Computed values

Q: What does r2SCAN+rVV10 give for the reaction Ge-Se + H2O → Ge-OH + H-Se of one molecule with one Ge-Se bond in GeSe (amorphous) (one site picked for a low-lying product, d(Ge–Se) = 2.4 Å, ∠Ge–Se–Ge = 94°, attacked Ge bound to 4 Se, leaving Se to 2 Ge) (remark: barely checked against measurements; a learned potential made the glass; probably about 0.2 eV too low, to judge by coupled cluster on molecules; a higher saddle may lie on the way)?
A: The ΔE‡ (relative to the separated gas molecule and glass) is 0.76 eV and the ΔE‡ relative to the molecule's lowest minimum beside the bond is 0.93 eV.

Task: estimate the LAK on r2SCAN geometries result for an H atom (neighbours Ga at 1.66 Å (which has 4 O), Ga at 1.76 Å (4 O); nearest O at 2.27 and 2.28 Å) at interstitial H (charge -1; as H on metal; nearest metals Ga at 1.7 Å, Ga at 1.8 Å, Ga at 2.6 Å, Zn at 2.7 Å and In at 3.1 Å) in amorphous multicomponent oxide with In, Ga and Zn cations in a mole ratio of 1:4:1 (remark: such values missed their lab check, which had only other elements; a learned potential made the glass; usually not the lowest form at this charge).
Answer: ²H QCC (C_Q) 0.096 MHz and electric field gradient asymmetry parameter 0.09

Task: estimate the r2SCAN+rVV10 result for the Ti_W defect in freestanding single-layer 2H-WSe2 at −2% biaxial strain (remark: such values missed their lab check).
Answer: transition level ε(+1/0) measured from the VBM -0.20 eV, transition level ε(+1/0) measured down from the CBM 1.97 eV, (+1/0) transition level referenced to vacuum -5.47 eV, transition level ε(0/-1) measured from the VBM 0.59 eV, transition level ε(0/-1) measured down from the CBM 1.17 eV and (0/-1) transition level referenced to vacuum -4.67 eV

Q: What does binary-encounter-Bethe (BEB) theory on G0W0 levels//ωB97X-D3(BJ) give for gaseous ZrMeF3 (name: trifluoro(methyl)zirconium) (remark: not checked against measurements)?
A: The electron-impact total ionization cross section (TICS) at 100 eV is 10.5 Å², the electron-impact total ionization cross section (TICS) at 200 eV is 9.18 Å², the electron-impact total ionization cross section (TICS) at 500 eV is 5.83 Å² and the electron-impact total ionization cross section (TICS) at 1000 eV is 3.65 Å².